Calculated properties

Task: estimate the DFT-HSE06 result for B2 TiCo [Pm-3m] (remark: doubtful).
Answer: average DOS within approximately ±0.2 eV of the Fermi level 0.310 states/eV per atom, spin polarization near EF 61.54 % and largest local spin magnetic moment μ_spin 1.701 μB

Q: What does DFT-HSE06 give for ZrTiPd2Cu2Al2 [P-4m2]?
A: The average DOS within approximately ±0.2 eV of the Fermi level is 0.295 states/eV per atom.

Task: estimate the DFT-r2SCAN result for Zr2TaVGe2 [No. 71].
Answer: average DOS within approximately ±0.2 eV of the Fermi level 0.456 states/eV per atom

Task: estimate the DFT-r2SCAN result for MoCrIr6 [No. 123] (-4.5% uniaxial strain along [100], other dimensions held).
Answer: average DOS within approximately ±0.2 eV of the Fermi level 0.572 states/eV per atom, spin polarization near EF 44.20 % and largest local spin magnetic moment μ_spin 2.681 μB

Q: What does WC give for Ti4MoRh3 [P4/mmm]?
A: The average DOS within approximately ±0.2 eV of the Fermi level is 0.853 states/eV per atom.

Task: estimate the DFT-PBEsol result for CoPt3Ni2Si3 [No. 44] (+1.5% uniaxial strain along [001], other dimensions held).
Answer: average DOS within approximately ±0.2 eV of the Fermi level 0.712 states/eV per atom, strain energy Es 3.038 meV per atom and axial stress under uniaxial loading (tensile positive) 4.649 GPa

Q: What does DFT-HSE06 give for beta-ZrSi (+2.25% uniaxial strain along [100], other dimensions held)?
A: The average DOS within approximately ±0.2 eV of the Fermi level is 0.230 states/eV per atom, the mean carrier speed at the Fermi energy is 5.271 10⁵ m/s, the strain energy Es is 6.363 meV per atom and the axial stress under uniaxial loading (tensile positive) is 5.192 GPa.

Q: What does optB86b-vdW give for PtPdCuGa [No. 99]?
A: The average DOS within approximately ±0.2 eV of the Fermi level is 0.278 states/eV per atom and the mean carrier speed at the Fermi energy is 8.426 10⁵ m/s.